First-principles data

Formula & Space group & System & Functional & Result \\
\hline
Rb₂SrSn₂S₄ & No. 12 & - & r²SCAN+rVV10 & minimum tin–sulfur bond distance d_min 2.50 angstrom; minimum strontium–sulfur bond distance d_min 2.94 angstrom; minimum rubidium–sulfur bond distance d_min 3.27 angstrom \\
6H-perovskite Ba₃GdRu₂O₉ & - & 155Gd Mössbauer spectroscopy & r²SCAN & isomer shift δ at the Gd site referred to a source embedded in SmPd₃ 0.46 mm/s; Mössbauer quadrupole coupling of gadolinium -0.51 mm/s; gadolinium electric field gradient (V_zz) -1.15 ×10²¹ V/m²; η of the EFG at Gd 0.12 \\
Sc3Rh2Si2 & Pbcm & - & r²SCAN & rhodium electric field gradient (V_zz) 13.1 ×10²¹ V/m²; η of the EFG at Rh 0.39 \\
CsNaB2Cl8 & P-3 & - & r²SCAN+rVV10 & 5p-projected electron count per Cs site in the occupied bands 6.0; centroid of the occupied Cs 5p PDOS (E_VBM = 0) -5.65 eV; 2p-projected electron count per B site in the occupied bands 2.1; 3p-projected electron count per Cl site in the occupied bands 5.3; centroid of the occupied Cl 3p PDOS (E_VBM = 0) -1.57 eV \\